Formula, Symmetry, Case, Theory, Remark, Result
Al7As5Sb2, No. 160, pressure: 1.5 GPa, hybrid DFT (HSE06), -, lattice constant a 4.088 Å; lattice constant c 70.19 Å; density 3.957 g/cm³; mean distance to the nearest neighbour 2.477 Å; shortest distance from Al to its first shell of neighbours 2.445 Å; longest distance from Al to its first shell of neighbours 2.638 Å
W2Pt, No. 140, -, hybrid DFT (HSE06), -, computed band gap 0.00 eV
BaBi2O4, C2/m, at 4.5 GPa, r2SCAN+D3(BJ)-ATM, -, volume 17.2 Å³/atom
MgHgO2, R-3m, +2% uniaxial strain along [1-100], hybrid DFT (HSE06), -, mean transverse strain -0.360 %
Mn2AsPSe8, No. 2, -, rVV10, -, formation energy -0.21 eV/atom
Cu2TiAs2, No. 164, -, r2SCAN+D3(BJ)+SOC, -, volume 15.6 Å³/atom
BeTe, R-3m, -, rev-vdW-DF2, -, volume 23.3 Å³/atom
Ta3NbPd8, No. 12, -, PET-MAD-S 1.6 (machine-learned potential), -, transverse speed of sound in a polycrystal 2.349 km/s; elastic Debye temperature 314.4 K
HfZrS2Te2, No. 164, biaxially strained by +1.5% in the (0001) plane, r2SCAN+rVV10, -, "density of states within about 0.2 eV of the Fermi level 0.275 states/eV per atom; mean in-plane stress, positive in tension 1.631 GPa"
CsSrCO3F, No. 187, biaxially strained by +0.75% in the (11-20) plane, HSE06+BSE, -, binding energy of the lowest direct exciton 1.898 eV; refractive index at 589 nm with excitons 1.658
B2CSe, I-42d, on the lattice of B2CS, DFT-PBEsol, -, lowest optical phonon at the zone centre (negative if imaginary) 254.1 cm⁻¹
CuHg2AlSe4, No. 82, -, GW (G0W0@HSE06), -, computed band gap 0.65 eV
RbHgAlF6, No. 149, -, DFT (LDA), -, formation energy -2.86 eV/atom
InAl3N4, No. 38, "+3% biaxial strain in (001), no Poisson relaxation", PET-OMAD-S (machine-learned potential), -, "energy relative to the unstrained cell 24.03 meV/atom; mean in-plane stress, positive in tension 10.36 GPa"
GaO, Immm, -, DFT-PBEsol, -, volume 13.4 Å³/atom
SrLa2Hg3, No. 123, -, PET-MAD-S 1.6 (machine-learned potential), without LO-TO splitting, highest zone-center phonon frequency 114 cm-1